{"compound": "O_i in low-density a-InGaZnO4 (ρ = 5.53 g/cm³)", "system": "charge 0, as a peroxide ion, with O bonded to Ga at 1.94 Å, In at 2.19 Å, and O bonded to Ga at 2.02 Å, In at 2.14 Å", "method": "DFT-r2SCAN", "remark": "a learned potential made the glass", "O-O bond length [Å]": 1.451, "highest harmonic wavenumber of the defect's atoms, with the host held [cm-1]": 945, "mean Bader charge of that O [e]": -0.70}
{"compound": "interstitial O2 molecule in 1:1:2 amorphous In-Ga-Zn oxide (ratio In:Ga:Zn)", "system": "charge 0, as a triplet O2 molecule, with O bonded to Zn at 2.38 Å, Zn at 2.41 Å, and O bonded to no metal", "method": "DFT-r2SCAN", "remark": "a learned potential made the glass", "O-O bond length [Å]": 1.221, "highest harmonic wavenumber of the defect's atoms, with the host held [cm-1]": 1458, "mean Bader charge of that O [e]": -0.11}
{"compound": "O at an interstitial site in amorphous In-Ga-Zn oxide (In:Ga:Zn = 1:2:1 at. ratio)", "system": "charge 0, as a peroxide ion, with O bonded to Ga at 1.93 Å, Zn at 1.99 Å, and O bonded to Ga at 1.84 Å", "method": "DFT-r2SCAN", "remark": "a learned potential made the glass", "O-O bond length [Å]": 1.465, "highest harmonic wavenumber of the defect's atoms, with the host held [cm-1]": 924, "mean Bader charge of that O [e]": -0.71}